We ran HISS on In₂AlAs₃ in Cmc2₁ and found that its electron effective mass is 0.08 electron masses.

We ran LDA on ZrHfCl₄Br₄ in P2 (remark: doubtful) and found that its electron effective mass is 3.06 electron masses.

We ran r²SCAN+rVV10 on a nanosheet of GaIn₃Se₄ in Cm (layer number N = 1) and found that its electron effective mass is 0.19 electron masses.

When LuOBr in R3̄m is calculated with MS0, the electron effective mass is 1.33 electron masses.

We ran BEEF-vdW on Ga₂Te₂S₃ in C2/m and found that its electron effective mass is 0.56 electron masses.

When Ba4SeSTe2 in Pmm2 is calculated with PBEsol+D3(BJ) (remark: doubtful), the electron effective mass is 0.41 electron masses.

We ran AM05 on TiMg₂O₄ in P1̄ (remark: doubtful) and found that its electron effective mass is 2.21 electron masses.

We ran HSE06 on LaAuAsH in P3m1 (remark: doubtful) and found that its electron effective mass is 0.68 electron masses.

We ran mBJ on BaAu2SnSeS3 in P1 and found that its electron effective mass is 0.62 electron masses.

When MgRb₂CsBr₅ in Immm is calculated with HISS, the electron effective mass is 0.37 electron masses.

We ran BEEF-vdW on Cd₅S₄Se in I4̄ and found that its electron effective mass is 0.12 electron masses.

We ran GAM on AgAlSeS in I212121 and found that its electron effective mass is 0.20 electron masses.

When BeZnSn2As4 in I-4 is calculated with r²SCAN+SOC, the electron effective mass is 0.06 electron masses.

When Cu₂ScYO₂TeSe in Imm2 is calculated with MS0, the electron effective mass is 1.33 electron masses.

We ran r²SCAN+D3(BJ) on Bi2Sb4SeTe8 in Cm (remark: doubtful) and found that its electron effective mass is 0.15 electron masses.

When a nanosheet of Ga₂InTeSe₂ in Cm (layer number N = 1) is calculated with HSE06+D3(BJ), the electron effective mass is 0.17 electron masses.